First-principles data

* Ca2AsVO6 in I4/m: DFT (LDA) net magnetic moment μ 0.19 μB/atom
* K2ReF4Cl2 in P4/mmm, at 3 gigapascals: DFT (PBE) net magnetic moment μ 0.31 μB/atom
* K3NaCo2F8 in P-3m1: DFT (r2SCAN) net magnetic moment μ 0.43 μB/atom
* Fe2CoNi in P2/m: DFT (r2SCAN) net magnetic moment μ 2.02 μB/atom
* Mn2Pt2GaBi in R3m, spins alternating (0001) planes: DFT (PBE) net magnetic moment μ 0.03 μB/atom
* FeCo2Ni in P4/mmm: optB88-vdW net magnetic moment μ 1.59 μB/atom
* V3Cu3AlO8 in C2/m: DFT (r2SCAN) net magnetic moment μ 0.07 μB/atom
* Mo2V2S7Se in Pm, -3% uniaxial strain along [001], other dimensions held: DFT (LDA) net magnetic moment μ 0.00 μB/atom